Calculated properties

## Si-site C near the boundary between SiO2 and polar-face 4H-SiC, 3.2 Å deep in 4H-SiC, interface 1, Si-face (0001) 4H-SiC/SiO2
HISS results
remark: one site in one model; one charge is only metastable; the same calculation in HSE06 missed its lab check
trap energy E_T − E_V for the +1/0 transition, with E_V of 4H-SiC: -0.03 eV
trap energy E_T − E_V for the 0/-1 transition, with E_V of 4H-SiC: 3.76 eV